compound; method; shortest interfacial C–Ni bond, adsorbate C to surface Ni [Å]; shortest interfacial N–Ni bond, adsorbate N to surface Ni [Å]; length of the C–H bond in the adsorbed state [Å]; length of the C–N bond in the adsorbed state [Å]; length of the N–H bond in the adsorbed state [Å]
CH2NH2 adsorbed on Ni(111); rev-vdW-DF2; 1.95; 1.97; 1.10; 1.47; 1.02